{"formula": "tetragonal ordered TiPdZnIn0.5Al0.5", "sg": "P-4m2", "xc": "PBEsol", "density of electronic states g(E) within roughly 0.2 eV on either side of the Fermi level [states/eV per atom]": 0.492, "Hill shear modulus [GPa]": 37.95, "Young's modulus (Voigt–Reuss–Hill average) [GPa]": 104.3, "C11 [GPa]": 227.0, "C12 [GPa]": 58.97, "C13 [GPa]": 129.5}
{"formula": "trigonal ZrTiSnSe6", "sg": "P3m1", "xc": "rVV10", "density of electronic states g(E) within roughly 0.2 eV on either side of the Fermi level [states/eV per atom]": 0.164}
{"formula": "tetragonal Ti2Pt2NiCuAl2", "sg": "P-4m2", "xc": "HSEsol", "V/N [Å3/atom]": 13.8}
{"formula": "tetragonal Lu2Zr2Ag", "sg": "I4/mmm", "xc": "LDA", "density of electronic states g(E) within roughly 0.2 eV on either side of the Fermi level [states/eV per atom]": 1.228}
{"formula": "rhombohedral YTlSe3", "sg": "R3m", "xc": "MACE-MPA-0+D3(BJ) (machine-learned potential)", "Hill shear modulus [GPa]": 13.74, "Young's modulus (Voigt–Reuss–Hill average) [GPa]": 36.71, "C11 [GPa]": 62.01, "C12 [GPa]": 29.02, "C13 [GPa]": 24.81, "C33 [GPa]": 56.23}
{"formula": "orthorhombic AgInSeTe", "sg": "I2_12_12_1", "xc": "LDA", "remark": "doubtful: it includes the strain energy of another functional's geometry", "formation energy per atom [eV per atom]": -0.25}
{"formula": "cubic Mn3Ga", "sg": "Fm-3m", "xc": "PBEsol", "remark": "without LO-TO splitting", "highest Γ-point phonon frequency [cm^-1]": 270}
{"formula": "trigonal ScTlGeI6", "sg": "P312", "xc": "LDA", "remark": "doubtful", "electron band mass [mₑ]": 1.81}
{"formula": "orthorhombic Cu6SnWSe4S4", "sg": "Imm2", "xc": "LDA", "theoretical E_gap [eV]": 0.20}
{"formula": "orthorhombic Al5N3O3", "sg": "Pmm2", "xc": "r²SCAN", "formation energy per atom [eV per atom]": -2.28}
{"formula": "monoclinic ordered Si0.5Ge0.375Sn0.125", "sg": "Cm", "case": "-3% biaxial strain in the (001) plane", "xc": "GFN1-xTB (tight binding)", "remark": "without LO-TO splitting", "highest Γ-point phonon frequency [cm^-1]": 494}
{"formula": "wurtzite-stannite Cu2ZnSiS4", "xc": "HSE06", "theoretical E_gap [eV]": 2.65, "measured": "band gap = 2.97 eV (wurtz-stannite, 300 K, indirect)"}